First-principles data

When CrMn2Ni [Fm-3m] is calculated with r2SCAN (remark: doubtful: the cell is unstable against strain in DFT), the single-crystal elastic constant C11 is -102.3 GPa, the single-crystal elastic constant C12 is -180.1 GPa, the single-crystal elastic constant C44 is 100.8 GPa, the Hill shear modulus is 55.78 GPa, the modulus of elasticity (Hill average) is 147.2 GPa and the Poisson's ratio (Voigt–Reuss–Hill average) is 0.320. We ran PET-OMat-S (machine-learned potential) on In4NSb3 [P3m1] (remark: doubtful: the cell is unstable against strain in DFT) and found that its single-crystal elastic constant C11 is 12.84 GPa, its single-crystal elastic constant C12 is 71.49 GPa, its single-crystal elastic constant C13 is 26.89 GPa, its single-crystal elastic constant C33 is 80.27 GPa and its single-crystal elastic constant C44 is 13.61 GPa. We ran MACE-MPA-0 (machine-learned potential) on Ga4Zn2Au8MgLi [I4/mmm] and found that its single-crystal elastic constant C11 is 86.00 GPa, its single-crystal elastic constant C12 is 88.11 GPa, its single-crystal elastic constant C13 is 84.24 GPa, its single-crystal elastic constant C33 is 94.02 GPa and its single-crystal elastic constant C44 is 17.61 GPa. We ran PET-OMAD-S (machine-learned potential) on Al3Hg2 [P-3m1] and found that its single-crystal elastic constant C11 is 62.22 GPa, its single-crystal elastic constant C12 is 70.01 GPa, its single-crystal elastic constant C13 is 52.71 GPa, its single-crystal elastic constant C33 is 81.88 GPa and its single-crystal elastic constant C44 is 1.38 GPa. When Pd3CoTa8 [P4/mmm] is calculated with MACE-MPA-0 (machine-learned potential), the single-crystal elastic constant C11 is 258.9 GPa, the single-crystal elastic constant C12 is 125.2 GPa, the single-crystal elastic constant C13 is 142.4 GPa, the single-crystal elastic constant C33 is 266.4 GPa and the single-crystal elastic constant C44 is 52.34 GPa. We ran r2SCAN on Nb2CrAg [P4/mmm] (remark: doubtful: the cell is unstable against strain in DFT) and found that its single-crystal elastic constant C11 is 246.5 GPa, its single-crystal elastic constant C12 is 89.12 GPa, its single-crystal elastic constant C13 is 150.7 GPa, its single-crystal elastic constant C33 is 162.5 GPa and its single-crystal elastic constant C44 is -43.42 GPa. When AuAgNa2S2 [P-6m2] is calculated with PET-OMat-S (machine-learned potential) (remark: doubtful: the cell is unstable against strain in DFT), the single-crystal elastic constant C11 is 84.20 GPa, the single-crystal elastic constant C12 is 88.10 GPa, the single-crystal elastic constant C13 is 15.99 GPa, the single-crystal elastic constant C33 is 27.12 GPa and the single-crystal elastic constant C44 is 7.97 GPa. We ran PET-OMat-S (machine-learned potential) on Nb7Cr [I4/mmm] and found that its single-crystal elastic constant C11 is 178.0 GPa, its single-crystal elastic constant C12 is 194.0 GPa, its single-crystal elastic constant C13 is 145.6 GPa, its single-crystal elastic constant C33 is 225.4 GPa and its single-crystal elastic constant C44 is -7.72 GPa. When ZrGeSi4N8 [I-4] is calculated with PBEsol (remark: doubtful: the cell is unstable against strain in DFT), the single-crystal elastic constant C11 is -630.2 GPa, the single-crystal elastic constant C12 is 1145 GPa, the single-crystal elastic constant C13 is 166.5 GPa, the single-crystal elastic constant C33 is 178.4 GPa and the single-crystal elastic constant C44 is 113.1 GPa. We ran PET-MAD-S 1.6 (machine-learned potential) on Ga3Rh4Zr [R-3m] and found that its single-crystal elastic constant C11 is 230.0 GPa, its single-crystal elastic constant C12 is 181.0 GPa, its single-crystal elastic constant C13 is 141.6 GPa, its single-crystal elastic constant C33 is 267.9 GPa and its single-crystal elastic constant C44 is 24.70 GPa. When Al4Ti3Ru [P4/mmm] (in the RuCu3Al4 lattice) is calculated with MACE-MPA-0 (machine-learned potential), the single-crystal elastic constant C11 is 409.0 GPa, the single-crystal elastic constant C12 is 85.38 GPa, the single-crystal elastic constant C13 is 249.2 GPa, the single-crystal elastic constant C33 is 187.3 GPa and the single-crystal elastic constant C44 is 142.0 GPa. When GaCu2Fe [Fm-3m] (at 6 GPa) is calculated with SevenNet-0 (machine-learned potential), the single-crystal elastic constant C11 is 136.3 GPa, the single-crystal elastic constant C12 is 155.6 GPa and the single-crystal elastic constant C44 is 68.44 GPa. We ran PET-OMat-S (machine-learned potential) on Li5PO [P4/mmm] (remark: doubtful: the cell is unstable against strain in DFT) and found that its single-crystal elastic constant C11 is 125.7 GPa, its single-crystal elastic constant C12 is 15.70 GPa, its single-crystal elastic constant C13 is 27.56 GPa, its single-crystal elastic constant C33 is 83.52 GPa and its single-crystal elastic constant C44 is -20.82 GPa. We ran PET-OMat-S (machine-learned potential) on Ag4Ga [I-42m] and found that its single-crystal elastic constant C11 is 54.96 GPa, its single-crystal elastic constant C12 is 89.83 GPa, its single-crystal elastic constant C13 is 67.78 GPa, its single-crystal elastic constant C33 is 92.05 GPa and its single-crystal elastic constant C44 is -7.80 GPa. When Al8Nb [I4/mmm] is calculated with PET-OMat-S (machine-learned potential), the single-crystal elastic constant C11 is 92.84 GPa, the single-crystal elastic constant C12 is 134.1 GPa, the single-crystal elastic constant C13 is 58.46 GPa, the single-crystal elastic constant C33 is 154.3 GPa and the single-crystal elastic constant C44 is 16.14 GPa. We ran MACE-MPA-0 (machine-learned potential) on CoGeSi [P6_3/mmc] and found that its single-crystal elastic constant C11 is -26.23 GPa, its single-crystal elastic constant C12 is 294.3 GPa, its single-crystal elastic constant C13 is 50.17 GPa, its single-crystal elastic constant C33 is 61.17 GPa and its single-crystal elastic constant C44 is -0.41 GPa.